At the r2SCAN level, rhombohedral Ni₃VSe₃S in R3m, no. 160 shows a mean Bader basin volume (Ni) of 13.6 Å³, a mean Bader basin volume (V) of 9.7 Å³, a mean Bader basin volume (Se) of 27.2 Å³ and a mean Bader basin volume (S) of 24.0 Å³.
According to r2SCAN+rVV10, monoclinic K₃NdP₂S₈ in P2₁/c, no. 14 has an elastic constant (C11) of 34.8 GPa, an elastic constant (C12) of 15.5 GPa, an elastic constant (C13) of 15.3 GPa, an elastic constant (C22) of 36.8 GPa, an elastic constant (C23) of 14.3 GPa and an elastic constant (C33) of 32.2 GPa.
According to r2SCAN, Sn-119 Moessbauer spectrometry of hexagonal Cu₆ZnSn in P-6m2, no. 187 has an isomer shift against CaSnO3 or SnO2 (Sn) of 1.45 mm/s and a quadrupole splitting (Sn) of 0.01 mm/s.
According to r2SCAN, monoclinic CoAuSe₂ in P2₁/m, no. 11 has a volume of 19.7 Å³/atom.
At the r2SCAN level, orthorhombic TaNiPt₄ in Cmmm, no. 65 shows a plasma frequency of 4.68 eV, a rms Fermi velocity of 4.39 ×10⁵ m/s, a resistivity times mean free path of 11.5 ×10⁻¹⁶ Ω m², a lowest plasma frequency of 3.22 eV, a highest plasma frequency of 5.40 eV and a resistivity times mean free path along best axis of 8.87 ×10⁻¹⁶ Ω m².
At the r2SCAN level, Ca2Zn5Ge in Cmcm shows an absorption of a small sphere in water (400 to 700 nm) of 18 μm²/μm³ and an absorption of a small sphere in water (700 to 1350 nm) of 5.5 μm²/μm³.
According to r2SCAN, orthorhombic Ni₅GaB₂ in Immm, no. 71 has a mean Bader basin volume (Ni) of 10.6 Å³, a mean Bader basin volume (Ga) of 12.6 Å³ and a mean Bader basin volume (B) of 7.2 Å³.
According to r2SCAN, cubic YCu₆O₈Br in Fm-3m, no. 225 has a formation energy of -1.26 eV/atom.
At the r2SCAN level, monoclinic W₂Rh₄Pt₃ in C2/m, no. 12 shows a reflectance (450 nm) of 66 %, a reflectance (550 nm) of 67 %, a reflectance (633 nm) of 68 % and a reflectance (650 nm) of 68 %.
At the r2SCAN+rVV10 level, monoclinic MgZr₄Te₈ in C2/m, no. 12 shows a formation energy of -1.06 eV/atom.
At the HSE06 level, triclinic KCO₂N₆ in P-1, no. 2 shows a theoretical least direct gap of 4.24 eV and a theoretical band gap with spin-orbit coupling of 4.24 eV.
At the r2SCAN level, tetragonal ordered CoIn₀.₂Ga₀.₈ in P4/mmm, no. 123 shows a largest spin moment within a sphere of 1.02 μB.
According to r2SCAN, tetragonal MnFe₂Ru in I4/mmm, no. 139 has a unscreened plasma energy of free electrons of 4.47 eV, a least unscreened plasma energy over polarisations of 4.29 eV, a lowest plasmon of 22.85 eV, a sunlight absorbed by an opaque piece of 38 %, a daylight through a 10 nm film of 11 % and a width of hyperbolic range of 0.00 eV.
According to r2SCAN+U, orthorhombic Cu₃Co₄ZrO₁₂ in Immm, no. 71 has a formation energy of -1.34 eV/atom.
According to r2SCAN shifted to the HSE06 gap, orthorhombic silver orthovanadate in Pmn2₁, no. 31 has a refractive index at long wavelengths of 2.26, an electronic permittivity of 5.12, a refractive index at 589 nm of 2.39, a birefringence at long wavelengths of 0.075, a birefringence at 589 nm of 0.106 and an onset of direct absorption at 1 per μm of 2.72 eV.
According to r2SCAN shifted to the HSE06 gap, ZnSbF7 in Imma has a refractive index at long wavelengths of 1.40, an electronic permittivity of 1.97, a refractive index at 589 nm of 1.41, a birefringence at long wavelengths of 0.006, a birefringence at 589 nm of 0.006 and a Abbe number of 77.